Calculated properties

[r²SCAN+rVV10] short-circuited metal-insulator-metal stack (metal: Pd(111), insulator: wurtzite Ga0.67Sc0.33N(0001)), 8-cation-plane film with zigzag chains of the minority cation, fcc Pd strained to the film lattice, abrupt single-domain model, at the interface P points to (remark: not checked against measurements): number of contacts per unit area between film Ga and electrode Pd atoms = 14.1 per nm², d_min(Ga_film–Pd_electrode) = 2.47 Å, mean contact distance between the film's gallium and the electrode's palladium atoms = 2.67 Å, number of contacts per unit area between film Sc and electrode Pd atoms = 14.1 per nm², d_min(Sc_film–Pd_electrode) = 2.53 Å, mean contact distance between the film's scandium and the electrode's palladium atoms = 3.10 Å